{"formula": "amorphous gallium zinc oxide (2:1 Ga:Zn) with one O replaced by N", "case": "on a threefold-coordinated O site with Ga (1.80, 1.84 Å) and Zn (2.13 Å) neighbors in the pristine host", "xc": "HSE06", "remark": "a learned potential made the glass; not checked against measurements, and a related check on crystals missed; one site in one model", "reaction energy for filling the oxygen vacancy with ½N₂ (charge state 0 → -1, Fermi level at the CBM, negative if favorable) [eV]": 0.06, "reaction energy for filling the oxygen vacancy with ½N₂ (charge state +2 → -1, Fermi level at the CBM, negative if favorable) [eV]": -0.90}